Computed values

tetragonal As2BaCuMn (P4/nmm, No. 129) was studied in r2SCAN meta-GGA, where its K_0 equals 55 GPa. Within r2SCAN meta-GGA, the (112) surface of GdNiGa2 (Cmcm) is found to have a surface energy γ of 1.34 J m-2. Within r2SCAN meta-GGA, tetragonal Si10TaV2W2 (112) (I4/mmm, No. 139) is found to have a surface energy γ of 2.34 J m-2. monoclinic CrMnZr (Pm, No. 6) was studied in r2SCAN meta-GGA, where its K_0 equals 89 GPa. Within r2SCAN meta-GGA, the (021) surface of Ti5Ir (Cmmm) is found to have a surface energy γ of 2.05 J m-2. V12Al3C8 (P63/mcm) was studied in r2SCAN meta-GGA, where its ρ_calc equals 5.28 g/cm³, its signed distance to the hull of all other phases (positive above) equals -12 meV/atom, its cohesive energy per atom equals 6.19 eV/atom and its density of states at the Fermi level equals 0.45 per eV per atom. Within r2SCAN meta-GGA, the (210) surface of half-Heusler ScPtSb (F-43m) is found to have a surface energy γ of 1.46 J m-2. Within a fit to the RPA's screening (on r2SCAN's bands), triclinic strontium lithium nitridoaluminate (P-1, No. 2) is found to have an inverse screening radius of 1.36 Å⁻¹. monoclinic ordered Sc3Te0.5Se1.5 (10-3) (P2_1/m, No. 11) was studied in r2SCAN meta-GGA, where its work function equals 3.24 eV. Within r2SCAN meta-GGA, orthorhombic CoLa2O4 (100) (remark: may be polar) is found to have a surface energy γ of 1.69 J m-2. trigonal Hf16N (P-3m1, No. 164) (spin-restricted) was studied in r2SCAN meta-GGA, where its volume equals 21.2 Å³/atom. rock-salt SrO (Fm-3m) was studied in r2SCAN+rVV10, where its G equals 61 GPa and its Young's modulus E equals 152 GPa. When SrO (Fm-3m) is measured, the shear modulus is 58.7 GPa and the Young's modulus is 146.9 GPa (240 K, Hill average of single-crystal elastic constants). orthorhombic In2O6W (P2_12_12_1, No. 19) was studied in r2SCAN meta-GGA, where its formation energy per atom equals -2.05 eV/atom. Ti5Ga3Al (P63/mcm) was studied in r2SCAN meta-GGA (remark: the magnetic order is undecided), where its total magnetic moment per atom equals 0.00 μB/atom. Within r2SCAN meta-GGA, monoclinic IrRh2Te6 (C2/m, No. 12) is found to have a K_0 of 89 GPa. Within r2SCANh, monoclinic Al4Cu4O32S7Te (Cm, No. 8) is found to have a calculated band gap including spin-orbit coupling of 2.03 eV, a ρ_calc of 3.32 g/cm³ and a signed distance to the hull of all other phases (positive above) of 91 meV/atom.